PBEsol gives GaAs a longitudinal sound velocity v_l (polycrystalline) of 4.896 km s⁻¹, a S-wave velocity of the polycrystalline material of 2.854 km s⁻¹ and a θ_D from elastic constants of 332.9 K. Experiment gives GaAs (F-43m) a longitudinal speed of sound of 5150 m/s, a transverse speed of sound of 3.35 km/s (300 K) and a Debye temperature of 344 K (cubic). PBEsol gives antifluorite Na₂S ((001) plane strained biaxially by -2%) a longitudinal sound velocity v_l (polycrystalline) of 5.494 km s⁻¹, a S-wave velocity of the polycrystalline material of 3.120 km s⁻¹ and a θ_D from elastic constants of 367.3 K. PBEsol gives AlBN₂ (P3m1) ((101̄0) plane strained biaxially by +1.2%) a longitudinal sound velocity v_l (polycrystalline) of 11.32 km s⁻¹, a S-wave velocity of the polycrystalline material of 6.485 km s⁻¹ and a θ_D from elastic constants of 1057 K. PBEsol gives B3SbAs2 (Imm2) a longitudinal sound velocity v_l (polycrystalline) of 6.981 km s⁻¹, a S-wave velocity of the polycrystalline material of 4.429 km s⁻¹ and a θ_D from elastic constants of 588.3 K. PBEsol gives CuAu-ordered Ga₂AsP a longitudinal sound velocity v_l (polycrystalline) of 5.435 km s⁻¹, a S-wave velocity of the polycrystalline material of 3.173 km s⁻¹ and a θ_D from elastic constants of 377.9 K. PET-OMAD-S (machine-learned potential) gives fluorite CaF₂ (at 16 gigapascals) a longitudinal sound velocity v_l (polycrystalline) of 7.913 km s⁻¹, a S-wave velocity of the polycrystalline material of 3.878 km s⁻¹ and a θ_D from elastic constants of 573.3 K. In experiments on CaF2 (Fm-3m) at ambient pressure, the longitudinal speed of sound is 6800 m/s and the Debye temperature is 474 K (representative value). In experiments on CaF2 (fluorite, Fm-3m) at ambient pressure, the transverse speed of sound is 3.62 km/s (isotropic polycrystal average). LDA gives YScTa2O8 (P2) a longitudinal sound velocity v_l (polycrystalline) of 4.439 km s⁻¹, a S-wave velocity of the polycrystalline material of 2.495 km s⁻¹ and a θ_D from elastic constants of 366.7 K. MACE-MPA-0 (machine-learned potential) gives Mo₂NbTi (Fm3̄m) a longitudinal sound velocity v_l (polycrystalline) of 5.259 km s⁻¹, a S-wave velocity of the polycrystalline material of 2.088 km s⁻¹ and a θ_D from elastic constants of 276.3 K. PBEsol predicts that zinc-blende AlAs (F-43m) has a longitudinal sound velocity v_l (polycrystalline) of 5.817 km s⁻¹, a S-wave velocity of the polycrystalline material of 3.267 km s⁻¹ and a θ_D from elastic constants of 381.1 K. As measured, AlAs (F-43m) has a longitudinal speed of sound of 5.7 km/s (approximate, derived from GaAs/AlAs superlattice line frequencies with elastic model, along growth axis, Raman folded acoustic phonons) and a Debye temperature of 417 K (cubic, 300 K). PET-OMAD-S (machine-learned potential) predicts that AlCu₂Nb (Fm3̄m) has a longitudinal sound velocity v_l (polycrystalline) of 4.989 km s⁻¹, a S-wave velocity of the polycrystalline material of 1.964 km s⁻¹ and a θ_D from elastic constants of 276.4 K. PET-OMAD-S (machine-learned potential) gives Pd (at 6 gigapascals) a longitudinal sound velocity v_l (polycrystalline) of 4.706 km s⁻¹, a S-wave velocity of the polycrystalline material of 1.802 km s⁻¹ and a θ_D from elastic constants of 251.6 K. In the lab, Pd (Fm-3m) at ambient pressure shows a longitudinal speed of sound of 4372 m/s (polycrystal, 293 K) and a Debye temperature of 275 K. In the lab, Pd (fcc, Fm-3m) at ambient pressure shows a transverse speed of sound of 1900 m/s. r2SCAN gives HfTiSi4 (F222) a longitudinal sound velocity v_l (polycrystalline) of 6.863 km s⁻¹, a S-wave velocity of the polycrystalline material of 4.260 km s⁻¹ and a θ_D from elastic constants of 566.4 K. PBEsol gives GaAlN2 (P3m1) (+2.4% biaxial strain in the (0001) plane) a longitudinal sound velocity v_l (polycrystalline) of 8.280 km s⁻¹, a S-wave velocity of the polycrystalline material of 4.888 km s⁻¹ and a θ_D from elastic constants of 717.9 K. PBE gives CsCl-type IrGa (Pm-3m) a longitudinal sound velocity v_l (polycrystalline) of 4.237 km s⁻¹, a S-wave velocity of the polycrystalline material of 1.643 km s⁻¹ and a θ_D from elastic constants of 228.5 K. MACE-MPA-0 (machine-learned potential) gives V₂Mo (Fd3̄m) a longitudinal sound velocity v_l (polycrystalline) of 6.323 km s⁻¹, a S-wave velocity of the polycrystalline material of 3.083 km s⁻¹ and a θ_D from elastic constants of 425.8 K. PBEsol gives ScMgB₄ (Pmmm) a longitudinal sound velocity v_l (polycrystalline) of 11.10 km s⁻¹, a S-wave velocity of the polycrystalline material of 7.164 km s⁻¹ and a θ_D from elastic constants of 1100 K. PET-OMAD-S (machine-learned potential) predicts that ScAu2Al (Fm-3m) has a longitudinal sound velocity v_l (polycrystalline) of 3.687 km s⁻¹, a S-wave velocity of the polycrystalline material of 1.515 km s⁻¹ and a θ_D from elastic constants of 197.8 K. PBEsol gives Sn₃SiO₈ (Immm) a longitudinal sound velocity v_l (polycrystalline) of 7.126 km s⁻¹, a S-wave velocity of the polycrystalline material of 3.755 km s⁻¹ and a θ_D from elastic constants of 560.6 K. PET-OMAD-S (machine-learned potential) gives rock-salt PbSe (Fm-3m) (at 8 GPa) a longitudinal sound velocity v_l (polycrystalline) of 3.549 km s⁻¹, a S-wave velocity of the polycrystalline material of 1.655 km s⁻¹ and a θ_D from elastic constants of 189.4 K. Measurements on PbSe (Fm-3m) at ambient pressure find a longitudinal speed of sound of 3200 m/s (300 K, ultrasonic pulse-echo) and a transverse speed of sound of 1750 m/s (300 K, ultrasonic pulse-echo). Measurements on PbSe (cubic, Fm-3m) at ambient pressure find a Debye temperature of 138 K (single crystal). PET-OMAD-S (machine-learned potential) predicts that CoVSi (F4̄3m) has a longitudinal sound velocity v_l (polycrystalline) of 7.482 km s⁻¹, a S-wave velocity of the polycrystalline material of 4.153 km s⁻¹ and a θ_D from elastic constants of 587.7 K. PET-OMAD-S (machine-learned potential) predicts that SnCr₃ (Pm3̄n) has a longitudinal sound velocity v_l (polycrystalline) of 6.338 km s⁻¹, a S-wave velocity of the polycrystalline material of 3.405 km s⁻¹ and a θ_D from elastic constants of 478.6 K. PET-OMAD-S (machine-learned potential) predicts that CdY (Pm3̄m) has a longitudinal sound velocity v_l (polycrystalline) of 3.674 km s⁻¹, a S-wave velocity of the polycrystalline material of 1.899 km s⁻¹ and a θ_D from elastic constants of 216.2 K. PBEsol gives Mg2TeSe (Cm) a longitudinal sound velocity v_l (polycrystalline) of 4.006 km s⁻¹, a S-wave velocity of the polycrystalline material of 1.861 km s⁻¹ and a θ_D from elastic constants of 201.8 K. PBEsol gives Mo₂TaNb (Cmmm) a longitudinal sound velocity v_l (polycrystalline) of 5.393 km s⁻¹, a S-wave velocity of the polycrystalline material of 2.611 km s⁻¹ and a θ_D from elastic constants of 344.5 K. PET-OMAD-S (machine-learned potential) gives cubic Li₂S (at 5 gigapascals) a longitudinal sound velocity v_l (polycrystalline) of 7.823 km s⁻¹, a S-wave velocity of the polycrystalline material of 4.646 km s⁻¹ and a θ_D from elastic constants of 641.7 K. PBEsol gives Y4Cd3Hg (Im-3m) a longitudinal sound velocity v_l (polycrystalline) of 3.741 km s⁻¹, a S-wave velocity of the polycrystalline material of 1.945 km s⁻¹ and a θ_D from elastic constants of 221.9 K. PBEsol gives K2S (Fm-3m) a longitudinal sound velocity v_l (polycrystalline) of 4.281 km s⁻¹, a S-wave velocity of the polycrystalline material of 2.329 km s⁻¹ and a θ_D from elastic constants of 242.2 K. PBEsol gives zincblende HgTe (at 4 gigapascals) a longitudinal sound velocity v_l (polycrystalline) of 3.038 km s⁻¹, a S-wave velocity of the polycrystalline material of 1.178 km s⁻¹ and a θ_D from elastic constants of 125.0 K. As measured, HgTe (F-43m) at ambient pressure has a longitudinal speed of sound of 2.76 km/s (298 K). As measured, HgTe (sphalerite, F-43m) at ambient pressure has a Debye temperature of 142 K (0 K). PET-OMAD-S (machine-learned potential) gives Mo₂Hf (Fd3̄m) a longitudinal sound velocity v_l (polycrystalline) of 4.584 km s⁻¹, a S-wave velocity of the polycrystalline material of 2.007 km s⁻¹ and a θ_D from elastic constants of 259.6 K. PBEsol predicts that rock-salt BaSe (Fm-3m) (+0.5% biaxial strain in the (001) plane) has a longitudinal sound velocity v_l (polycrystalline) of 3.692 km s⁻¹, a S-wave velocity of the polycrystalline material of 2.109 km s⁻¹ and a θ_D from elastic constants of 212.2 K. EAM (force field) gives Al₂CuCo (Fm3̄m) a longitudinal sound velocity v_l (polycrystalline) of 4.444 km s⁻¹, a S-wave velocity of the polycrystalline material of 1.964 km s⁻¹ and a θ_D from elastic constants of 278.4 K. r2SCAN predicts that MoWSi₄ (Cmmm) has a longitudinal sound velocity v_l (polycrystalline) of 7.828 km s⁻¹, a S-wave velocity of the polycrystalline material of 5.000 km s⁻¹ and a θ_D from elastic constants of 689.0 K.